First-principles data

* Mo3TiC2Sn2 [P3m1, No. 156], in the unit cell of Nb3TiC2Sn2: r²SCAN resistivity from phonons at 300 K (in the basal plane) 39.77 μΩ cm, resistivity from phonons at 300 K (along c) 119.6 μΩ cm, electron-phonon coupling constant λ 0.802, electrons' mean free path at 300 K 3.108 nm